compound  system  method  remark  result
gaseous ReOF5⁻  doublet, anion of: pentafluorooxorhenium  ωB97X-D3(BJ)  -  rhenium–oxygen distance 1.673 angstrom; shortest centre–ligand Re–F bond distance 1.903 angstrom; max. central atom-ligand distance d(Re-F) 1.923 angstrom; smallest F–Re–F valence angle 85 degrees; maximum F-Re-F angle 170 degrees; smallest ∠(F–Re–O) 95 degrees
gaseous ReO3F  name: fluorotrioxorhenium  ωB97X-D3(BJ)  -  central atom–ligand distance d(Re–O) 1.684 angstrom; rhenium–fluorine distance 1.843 angstrom; F-Re-O bond angle 110 degrees; θ_O-Re-O 109 degrees
gaseous ReOCl3  name: trichlorooxorhenium  ωB97X-D3(BJ)  -  rhenium–oxygen distance 1.663 angstrom; central atom–ligand distance d(Re–Cl) 2.239 angstrom; θ_Cl-Re-Cl 104 degrees; Cl-Re-O bond angle 115 degrees
gaseous ReO  name: rhenium monoxide  ωB97X-D3(BJ)  a ground state's spin is unsure; lacks the spin-orbit correction  rhenium–oxygen distance 1.674 angstrom
gaseous Re(OMe)  name: methoxorhenium  ωB97X-D3(BJ)  -  rhenium–oxygen distance 1.859 angstrom
gaseous ReO2⁺  triplet, cation of: rhenium dioxide  ωB97X-D3(BJ)  a ground state's spin is unsure  central atom–ligand distance d(Re–O) 1.655 angstrom; θ_O-Re-O 112 degrees
gaseous ReO2H⁻  doublet, anion of: hydridodioxorhenium  ωB97X-D3(BJ)  -  central atom–ligand distance d(Re–O) 1.721 angstrom; rhenium–hydrogen distance 1.707 angstrom; H-Re-O bond angle 115 degrees; θ_O-Re-O 130 degrees
gaseous ReO3H  name: hydridotrioxorhenium  ωB97X-D3(BJ)  -  central atom–ligand distance d(Re–O) 1.690 angstrom; rhenium–hydrogen distance 1.670 angstrom; H-Re-O bond angle 105 degrees; θ_O-Re-O 114 degrees
gaseous ReO(NMe2)⁻  doublet, anion of: (dimethylamido)oxorhenium  ωB97X-D3(BJ)  -  rhenium–oxygen distance 1.705 angstrom; rhenium–nitrogen distance 1.959 angstrom; N-Re-O bond angle 148 degrees
gaseous Re(OH)4⁺  singlet, cation of: tetrahydroxorhenium  ωB97X-D3(BJ)  -  central atom–ligand distance d(Re–O) 1.805 angstrom; smallest O–Re–O valence angle 94 degrees; maximum O-Re-O angle 143 degrees
gaseous Re(OH)3⁺  quartet, cation of: trihydroxorhenium  ωB97X-D3(BJ)  a ground state's spin is unsure  central atom–ligand distance d(Re–O) 1.823 angstrom; θ_O-Re-O 120 degrees
gaseous ReOF4⁻  singlet, anion of: tetrafluorooxorhenium  ωB97X-D3(BJ)  -  rhenium–oxygen distance 1.660 angstrom; central atom–ligand distance d(Re–F) 1.932 angstrom; smallest F–Re–F valence angle 83 degrees; maximum F-Re-F angle 138 degrees; F-Re-O bond angle 111 degrees